First-principles data

formula, space group, functional, low-frequency dielectric constant
gadolinium yttrium oxide (Gd₃Y₁₃O₂₄), P1, r2SCAN and HSE06, 12.8
TlSmP₂Se₆, P2₁, r2SCAN and r2SCAN+rVV10, 12.4
Na₂Ba₂UO₂S₄, P1̄, DFT (r2SCAN), 12.8
aluminum titanium bromide (Al₂TiBr₈), C2/c, r2SCAN+U+rVV10 and HSE06, 4.2
Ga3PSe3, Pmn21, DFT (r2SCAN), 10.6
yttrium scandium tungsten nitride (YScW₂N₆), C2/c, DFT (r2SCAN), 15.6
barium scandium tantalum sulfide (Ba₂ScTaS₆), P2₁/c, DFT (r2SCAN), 94.4
ordered Ag₃Ta₀.₅Nb₀.₅S₄, P4̄m2, r2SCAN and r2SCAN+rVV10, 5.0
silver dithionate, P2₁/c, DFT (r2SCAN), 6.5
disodium hydrogen phosphite, P2₁/c, DFT (r2SCAN), 5.5
magnesium ultraphosphate, P2₁/c, DFT (r2SCAN), 4.8
AgBO2, C2/c, r2SCAN and r2SCAN+rVV10, 6.9